DFT results

originally adsorbate-free diamond(100) with rows of non-buckled dimers in 2×1 order, with 4.0 O nm⁻² added by adsorption, 1.01 nm² surface cell by r2SCAN+rVV10 (remark: a rebuilt layer, which a real surface needn't reach; from a provisional projection; its electronic state is in doubt; r2SCAN+rVV10's magnetism here may be an artefact) => average O–C ICOHP of added O bonded to 2 C -11.48 eV, ⟨ICOBI⟩(O–C), added O, CN_C = 2 0.94